Simulation summary

r²SCAN gives a neutral Ga vacancy in Y2GaSi2 (P4/mbm) (calculated in a cell of 30 atoms) a mean radial shift ⟨Δr⟩ of the defect's first neighbours (negative if inward) of 0.002 Å and a greatest distance moved by any host atom of 0.149 Å.

GGA-PBEsol gives Hf3Si2 (101) (P4/mbm) (t_film = 4.8 Å) a calculated electronic band gap of 0.00 eV.